According to HSE06, CaNi₂AgZn₂ (space group P3̄m1) has a cell volume per atom of 17.0 Å^3/atom.

According to r2SCAN, Ca₈ZnAg₃ (space group P422) has a cell volume per atom of 31.0 Å^3/atom.

According to PET-OMAD-S (machine-learned potential), WPd₃ (space group I4/mmm) (+1% uniaxial strain along [110]) has a cell volume per atom of 14.6 Å^3/atom.

According to HSE06, Nb10PbSi (space group C2/m) has a cell volume per atom of 17.9 Å^3/atom.